{"formula": "tetragonal CaCoF4", "sg": "I41/a", "xc": "HISS", "largest spin moment on one atom [μB]": 2.702}
{"formula": "monoclinic La2Ir2Al2Ga", "sg": "C2/m", "xc": "HSE06 hybrid DFT", "transverse speed of sound in a polycrystal [km/s]": 2.251, "elastic Debye temperature [K]": 272.8}
{"formula": "monoclinic In3BAs2Sb2", "sg": "Cm", "xc": "r2SCAN+D4", "calculated band gap [eV]": 0.00}
{"formula": "β1-Cu3Al", "sg": "Fm-3m", "case": "Bi substituting for Al, 6.25% Bi doping", "xc": "r2SCAN meta-GGA", "lattice constant a [Å]": 5.818, "mean distance from the doped site to its 8 nearest neighbours [Å]": 2.656, "change in volume per atom [%]": 1.845}
{"formula": "trigonal W3Mo3Cr2N8", "sg": "P3m1", "case": "Sb substituting for Mo (site 3 of 3), 11.1% Sb doping", "xc": "HSE12", "remark": "doubtful: the cells may be in different spin or electronic states, so their differences needn't come from the stated change", "density of states within about 0.4 eV of the Fermi level [states/eV per atom]": 0.194, "spin polarisation near the Fermi level [%]": -11.60, "net spin moment of the cell [μB]": 16.2, "largest spin moment on one atom [μB]": 2.744}
{"formula": "cubic ZrNi4In", "sg": "F-43m", "case": "Pd substituting for Ni, substitution level 1/16", "xc": "DFT-LDA", "remark": "doubtful: it includes the strain energy of another functional's geometry", "substitution energy [eV]": -0.04}
{"formula": "chalcopyrite cadmium silicon diarsenide", "case": "Pd substituting for Si, substitution level 1/8", "xc": "r2SCAN meta-GGA", "substitution energy [eV]": 1.61}
{"formula": "TiSnS3Se", "case": "neutral vacancy on the S sublattice (site 4 of 6) in a sheet, 36-atom supercell", "xc": "r2SCAN meta-GGA", "remark": "doubtful", "ionization potential [eV]": 5.72}
{"formula": "CsAgZrF6", "sg": "P312", "xc": "r2SCANh", "calculated widest gap near the Fermi level [eV]": 4.975, "calculated gap between filled and empty levels [eV]": 4.975}
{"formula": "cubic Nb6FeRh", "sg": "Pm-3", "case": "neutral antisite Nb on the Rh sublattice, 32-atom supercell", "xc": "DFT (PBEsol)", "density of states within about 0.4 eV of the Fermi level [states/eV per atom]": 0.902}
{"formula": "orthorhombic Ti2ZnAl3(100) slab", "sg": "Cmmm", "case": "7.7-Å-thick slab", "xc": "r2SCAN meta-GGA", "density of states within about 0.2 eV of the Fermi level [states/eV per atom]": 0.534}
{"formula": "cubic TaCo4Ag", "sg": "F-43m", "case": "neutral O in an interstitial position, supercell size: 24 atoms, reference: pure elements", "xc": "N12", "remark": "doubtful: it includes the strain energy of another functional's geometry", "defect formation energy [eV]": -1.06}
{"formula": "orthorhombic BeHgS2(100) slab", "sg": "Pna21", "case": "9.6-Å-thick slab", "xc": "HSE06 hybrid DFT", "surface energy [J/m²]": 0.31}
{"formula": "monoclinic HfSnGe2O8", "sg": "C2/m", "case": "neutral vacancy on the O sublattice (next to 1 Ge, 1 Hf and 1 Sn), supercell size: 36 atoms, reference: pure elements", "xc": "HSE06 hybrid DFT", "defect formation energy [eV]": 4.23}
{"formula": "tetragonal ordered Ni2Ge0.5Si0.5", "sg": "P4mm", "case": "neutral vacancy on the Ni sublattice (5-fold site), supercell size: 24 atoms, reference: pure elements", "xc": "DFT-LDA", "remark": "doubtful: it includes the strain energy of another functional's geometry", "defect formation energy [eV]": 1.08}
{"formula": "double perovskite CaHe2ZrF6(110) slab", "case": "12.1-Å-thick slab", "xc": "HSE12", "ionization potential [eV]": 10.76}